Calculated properties

At the ωB97M-V//ωB97X-D3(BJ) level, PF3⁻(g) → PF2(g) + F⁻(g) (remark: not checked against measurements; the ion is at best metastable) shows a dissociation energy at 0 K of 1.96 eV.